DFT results

crystal  symmetry  case  theory  remark  E_form [eV]
CsK3Au2Sb2  No. 6  neutral Cs monovacancy, 32-atom simulation cell, with respect to the elemental phases  PBEsol+D3  doubtful: it includes the strain energy of another functional's geometry  2.10
BaCu2P2  No. 129  neutral interstitial H atom, 30-atom simulation cell, with respect to the elemental phases  r2SCAN+SOC  doubtful: it includes the strain energy of another functional's geometry  0.10
La5AgS8  No. 82  neutral S monovacancy (site 1 of 2), 28-atom simulation cell, with respect to the elemental phases  r²SCAN  -  3.17
In3GaP4  No. 115  neutral P monovacancy (next to 2 Ga and 2 In), 32-atom simulation cell, with respect to the elemental phases  r²SCAN  -  3.18
TaFe2Al  P4/mmm  neutral Ta-on-Al antisite, 32-atom cell, from the pure elements  PBEsol  doubtful  0.97
KAgF4  I4/mcm  neutral Ag vacancy, 24-atom cell, from the pure elements  TM  doubtful: it includes the strain energy of another functional's geometry  5.97
Ti5Ta5W2  No. 12  neutral antisite Ta on the Ti sublattice (next to 6 Ta, 4 Ti and 4 W), 36-atom simulation cell, with respect to the elemental phases  PBEsol  -  -0.09
YbBi2O4I  No. 123  neutral Yb monovacancy, 32-atom simulation cell, with respect to the elemental phases  MACE-MPA-0 (machine-learned potential)  -  11.02
Pt6AuCu5  No. 71  neutral Cu monovacancy (site 2 of 3), 36-atom simulation cell, with respect to the elemental phases  PBEsol  -  1.60
LaPdAuSn2  No. 2  neutral antisite Pd on the Au sublattice, 30-atom simulation cell, with respect to the elemental phases  MACE-MPA-0 (machine-learned potential)  doubtful  -0.42
In2GaAlSb4  No. 6  neutral Sb monovacancy (site 7 of 8), 32-atom simulation cell, with respect to the elemental phases  LDA  doubtful: it includes the strain energy of another functional's geometry  2.47
Ti4C2SbP  No. 187  neutral P monovacancy, 32-atom simulation cell, with respect to the elemental phases  AM05  doubtful: it includes the strain energy of another functional's geometry  2.80
LaAgGeTe3  No. 11  neutral antisite Te on the Ge sublattice, 24-atom simulation cell, with respect to the elemental phases  HSE06  doubtful: it includes the strain energy of another functional's geometry  1.42
Ga4Al4Se7S  No. 156  neutral Ga monovacancy (site 4 of 4), 48-atom simulation cell, with respect to the elemental phases  MS-PBEl  doubtful: it includes the strain energy of another functional's geometry  1.66
U2O2Te  No. 139  neutral U monovacancy, 25-atom simulation cell, with respect to the elemental phases  PET-OMat-S (machine-learned potential)  -  0.24
Hf4O  No. 148  neutral O monovacancy (site 1 of 2), O-rich case, periodic cell with 30 atoms  BEEF-vdW  doubtful: it includes the strain energy of another functional's geometry  5.17